Compound, Space group, Method, Remark, Formation enthalpy [eV atom⁻¹]
AgNiSn, P4_2/mmc, r2SCAN, -, 0.01
In4AlAs5, R3m, LAK, doubtful: it includes the strain energy of another functional's geometry, -0.45
V4FeNi, P4/mmm, PBEsol, -, -0.08
PbSnSSe, Cm, LDA, -, -0.48